First-principles data

crystal, space group, system, functional, remark, result
KLaSn2O6, "Cmmm, #65", in the KLaTi2O6 lattice, MACE-MPA-0 (machine-learned potential), -, "Hill-averaged shear modulus GH 107.5 GPa; polycrystalline Young's modulus (Hill) 284.6 GPa; ν (Hill average) 0.324; aggregate compressional wave velocity VP 7.710 km s⁻¹; speed of sound (shear waves, polycrystal) 3.932 km s⁻¹; Debye temperature derived from elastic moduli 569.5 K"
GaAlAsSb, R3m, -, PBE+D4, doubtful, Hill-averaged shear modulus GH 32.10 GPa; polycrystalline Young's modulus (Hill) 81.44 GPa; C11 104.3 GPa; C12 39.23 GPa; C13 30.49 GPa; C33 119.0 GPa